- dissociative electron attachment to gas-phase CF3SO3H producing CF3SO2⁻ and OH, parent molecule: trifluoromethanesulfonic acid: r2SCAN-D4//ωB97X-D3(BJ) (remark: not checked against measurements) thermodynamic energy threshold E_thr at 0 K 0.36 eV
- bare AlN(10-10), band of the rock of CH3 bonded to Si (mixed with the rock of CH3 bonded to Al and Si; the 2nd highest in wavenumber of 3 such; 2 modes per cell) at the reacting site after the step SiMe3(NMe2) → SiMe3* + NMe2*, A_cell = 0.9 nm²: r2SCAN+rVV10 (remark: not checked against measurements; the product may have lower forms) IR intensity per cell with the field normal to the surface 0.6 km/mol